Computed values

Sulfur substituting for carbon neighboring a carbon monovacancy in 4H-carborundum (on the hexagonal site of C and the quasi-cubic site of C, net spin 0 μB at charge +2 and 1 μB at charge +1) was studied in DD-r²SCAN, where its configuration coordinate displacement ΔQ for the +2/+1 transition equals 2.74 amu^½ Å and its maximum atomic displacement between charge states +2 and +1 equals 0.39 Å.